DFT results

Task: estimate the PBEsol result for Sr<sub>3</sub>Pb<sub>3</sub>Nb<sub>4</sub>S<sub>16</sub> in C2/m.
Answer: average distance from the Sr site to its first coordination shell 3.317 angstrom